Simulation summary

According to DFT-PBEsol, Na_Zr in ZrV2 in I4_1/amd (doped at 1 in 8, biaxially strained by +2.4% in the (001) plane) has a lattice parameter a of 5.253 Å, a lattice parameter c of 7.163 Å, a mean dopant–neighbour distance over the 16 closest atoms of 3.197 Å and a relative change in volume per atom of 2.212 %.